Computed values

compound  space group  system  theory  remark  result
Nb2RhNiCu2Al2  P-4m2  -  DFT (LDA)  -  density of states N(E) averaged over approximately EF ± 0.2 eV 0.418 states/eV per atom
Sc3AuZn3Si2  P-62m  -  DFT-r2SCAN  -  density of states N(E) averaged over approximately EF ± 0.2 eV 0.224 states/eV per atom
AuZn3  Pm-3m  -  DFT-PBEsol  -  density of states N(E) averaged over approximately EF ± 0.2 eV 0.242 states/eV per atom; Fermi-surface average of vF 13.32 10⁵ m/s; G_VRH 25.33 GPa; E_Hill 70.94 GPa; elastic stiffness c11 151.2 GPa; elastic stiffness c12 102.3 GPa
Zr6PtPd  Pm-3  -  DFT (LDA)  -  density of states N(E) averaged over approximately EF ± 0.2 eV 1.172 states/eV per atom
CuGaAl  P4/nmm  -  r²SCAN+SOC  -  density of states N(E) averaged over approximately EF ± 0.2 eV 0.266 states/eV per atom
WRuCu2  Cmcm  -  DFT-PBEsol  -  density of states N(E) averaged over approximately EF ± 0.2 eV 0.651 states/eV per atom
D1a WNi4  -  -  BLYP  -  density of states N(E) averaged over approximately EF ± 0.2 eV 0.999 states/eV per atom
BaRh3B2  P6/mmm  (0001) biaxial strain, ε = +2%  optB88-vdW  -  density of states N(E) averaged over approximately EF ± 0.2 eV 0.296 states/eV per atom; strain energy per atom 12.46 meV/atom; avg. in-plane stress (+ = tension) 6.881 GPa
L12 Pt3Ga  -  -  DFT-HSE06  -  density of states N(E) averaged over approximately EF ± 0.2 eV 0.546 states/eV per atom; Fermi-surface average of vF 4.152 10⁵ m/s
AuIn2  I4/mcm  -  WC  -  density of states N(E) averaged over approximately EF ± 0.2 eV 0.367 states/eV per atom
In3BN2As2  Cm  -  OFR2  -  density of states N(E) averaged over approximately EF ± 0.2 eV 0.112 states/eV per atom
TaPd  P4/nmm  +1.6% strain applied along the [100] axis  BLYP  -  density of states N(E) averaged over approximately EF ± 0.2 eV 0.703 states/eV per atom; Fermi-surface average of vF 3.822 10⁵ m/s; strain energy per atom 0.973 meV/atom; stress along the uniaxial loading direction (positive for tension) 0.963 GPa
YAu5  F-43m  -  MS1  -  density of states N(E) averaged over approximately EF ± 0.2 eV 0.491 states/eV per atom
CoSn2  Fm-3m  -1% biaxial strain in the (001) plane  DFT-HSE06  -  density of states N(E) averaged over approximately EF ± 0.2 eV 0.394 states/eV per atom; Fermi-surface average of vF 8.129 10⁵ m/s; strain energy per atom 2.204 meV/atom; avg. in-plane stress (+ = tension) -1.955 GPa
In3AlNSb3  Amm2  -  DFT-HSE06  -  density of states N(E) averaged over approximately EF ± 0.2 eV 0.147 states/eV per atom
Ti2W2Ru  I4/mmm  -  DFT-HSE06  -  density of states N(E) averaged over approximately EF ± 0.2 eV 0.448 states/eV per atom
In3Ga2N4As  R3m  -  PBEsol+D3(BJ)  -  density of states N(E) averaged over approximately EF ± 0.2 eV 0.047 states/eV per atom
Nb6C3N  R3  -  DFT-HSE06  -  density of states N(E) averaged over approximately EF ± 0.2 eV 0.435 states/eV per atom
LaPdPb2Si  I4mm  -  WC  -  density of states N(E) averaged over approximately EF ± 0.2 eV 0.303 states/eV per atom
Sc4AsSb2Bi  P2/m  -  DFT-r2SCAN  -  density of states N(E) averaged over approximately EF ± 0.2 eV 0.146 states/eV per atom
SrGe3Si  I4mm  -  DFT-HSE06  -  density of states N(E) averaged over approximately EF ± 0.2 eV 0.304 states/eV per atom
WTiSiGe3  Cm  -  HISS+SOC  -  density of states N(E) averaged over approximately EF ± 0.2 eV 0.244 states/eV per atom
Fe3PdN  Pm-3m  -  rVV10  -  density of states N(E) averaged over approximately EF ± 0.2 eV 0.882 states/eV per atom; spin polarisation near the Fermi level -63.98 %; largest single-site spin moment (m_max) 2.593 μ_B
TiGa  P4/mmm  in the TiAl lattice  rev-vdW-DF2  doubtful  density of states N(E) averaged over approximately EF ± 0.2 eV 0.874 states/eV per atom